First-principles data

We ran HSE12 on the (10-10) facet of trigonal AgPt₂Mg₆ in P-3m1 (4.0 Å thin film) and found that its calculated band gap is 0.00 eV.

When a neutral P vacancy (V_P) (site 2 of 2) in rhombohedral Zr₄P₃S in R-3m (32-atom host supercell, chemical potentials taken from the elemental phases) is calculated with r2SCAN+SOC (remark: doubtful: it includes the strain energy of another functional's geometry), the formation energy E_f is 3.41 eV.

We ran PET-MAD-S 1.6 (machine-learned potential) on Zn substituting for Al (next to 2 Ag and 10 Al) in AgAl7 in Fm-3m (1 in 28) and found that its ΔE_sub is 0.08 eV.

We ran HSE06 on a neutral Pt vacancy (V_Pt) (site 2 of 5) in monoclinic Pd₇Pt₅ in Cm (36-atom supercell) and found that its average DOS within approximately ±0.4 eV of the Fermi level is 1.162 states/eV per atom.

We ran r2SCAN+SOC on Mo substituting for W in Nb4W2RuCu in R-3m (1 in 8) and found that its average DOS within approximately ±0.4 eV of the Fermi level is 0.551 states/eV per atom.

We ran r2SCAN on tetragonal Pd₃Sc₂Y in P4/mmm and found that its unit cell dimension a is 3.355 Å, its c is 10.14 Å, its theoretical density is 7.245 g/cm³, its avg. NN distance r_NN is 2.869 Å and its min. internuclear distance is 2.822 Å.

We ran HSEsol on the (100) facet of monoclinic AlAg in C2/m (12.2 Å thin film) (remark: doubtful: it includes the strain energy of another functional's geometry) and found that its surface energy is 1.28 J/m^2.

When monoclinic Sn₃CdPbTe₅ in Cm is calculated with PBEsol, the calculated band gap is 0.00 eV.

We ran PBEsol on Pb substituting for Ti in TiAu4 in C2/m (1 in 6) and found that its average DOS within approximately ±0.4 eV of the Fermi level is 0.503 states/eV per atom.

We ran r2SCAN+rVV10 on a neutral C vacancy (Vac_C) (next to 3 Hf and 3 V) in trigonal VHf₅C₂N₄ in P3m1 (48-atom host supercell, chemical potentials taken from the elemental phases) (remark: doubtful: the cells may be in different spin or electronic states, so their differences needn't come from the stated change) and found that its formation energy E_f is 1.13 eV.

We ran HISS on a (10-10)-oriented film of BiAu (roughly 12 angstroms thick) and found that its average DOS within approximately ±0.2 eV of the Fermi level is 0.320 states/eV per atom.

We ran r2SCAN+D3(BJ)-ATM on a two-dimensional (2D) nanosheet of monoclinic magnesium molybdate (MgMoO₄) in C2/c (layer count 1) and found that its ionization potential (IP) is 8.43 eV.